{"compound": "Y4IrTe3", "space_group": "I4/mmm", "method": "OFR2", "remark": "doubtful: it includes the strain energy of another functional's geometry", "ΔE relative to the Cmmm configuration [meV atom⁻¹]": 184.4}
{"compound": "CsRbF4", "space_group": "C2/m", "method": "r²SCAN", "ΔE relative to the Cmmm configuration [meV atom⁻¹]": -29.31}
{"compound": "MgCd3O4", "space_group": "Cmmm", "system": "Imma order", "method": "HSE", "ΔE relative to the Cmmm configuration [meV atom⁻¹]": 0.000}
{"compound": "Na2PbI4", "space_group": "Imma", "system": "Imma order with 46% unlike pairs", "method": "GGA-PBEsol", "ΔE relative to the Cmmm configuration [meV atom⁻¹]": 39.77}